Computed values

SrCaCu2As2 [P-3m1], Si substituting for As, 1 in 8 | DFT-PBEsol | density of states within about 0.4 eV of the Fermi level: 0.165 states/eV per atom
monoclinic SbVS4 [C2/m, no. 12], sheet, 2-layer slab | r2SCAN+D3(BJ) | net magnetic moment: 0.30 μB/atom
orthorhombic Ca2ScO3 [Immm, no. 71], (001)-oriented surface, film 9.9 angstroms in thickness | DFT (r2SCAN) | work function: 3.41 eV
triclinic LiC2HO2 [P-1, no. 2], (010)-oriented surface, film 9.4 angstroms in thickness | DFT (LDA) | calculated smallest direct gap: 3.113 eV
monoclinic InGaAl8As4Sb6 [Pm, no. 6] | DFT (r2SCAN) | hole mass (harmonic mean over directions): 0.193 m_e | median energy of the optical transitions: 4.113 eV | energy of mixing from InAl4As2Sb3 and GaAl4As2Sb3 in the R3m structure: 0.087 meV/atom
cubic Ta7Nb5Cr4 [P-43m, no. 215] | DFT (r2SCAN) | density of states within about 0.4 eV of the Fermi level: 1.200 states/eV per atom | energy of mixing from Nb3Cr and Ta3Cr in the Fm-3m structure: -19.23 meV/atom
orthorhombic Sr2CdO3 [Immm, no. 71], (100)-oriented surface, film 10.6 angstroms in thickness | DFT (r2SCAN) | electron affinity: 2.59 eV
Cd5HgSe4Te2 [Cm], As substituting for Te (next to 3 Cd and 1 Hg), 1 in 6 | optB88-vdW (remark: doubtful: it includes the strain energy of another functional's geometry) | substitution energy: 1.18 eV
Ta4InSe4S4 [F-43m], (001) surface, 15.6 Å film | hybrid DFT (HSE06) | density of states within about 0.2 eV of the Fermi level: 0.259 states/eV per atom
tetragonal IrRhNi2Al4 [P4/mmm, no. 123], (110)-oriented surface, film 8.3 angstroms in thickness | PET-OMat-S (machine-learned potential) | surface energy: 1.62 J/m2
CaY3Ag4 [P4/mmm], neutral Y vacancy (site 3 of 3), 32-atom cell | DFT (r2SCAN) | mean outward shift of the defect site's first shell of neighbours: 0.131 Å | largest shift of a host atom: 0.134 Å
hexagonal ScZn2 [P6_3/mmc, no. 194], (10-10)-oriented surface, film 13.5 angstroms in thickness | hybrid DFT (HSE06) (remark: doubtful: it includes the strain energy of another functional's geometry) | surface energy: 1.28 J/m2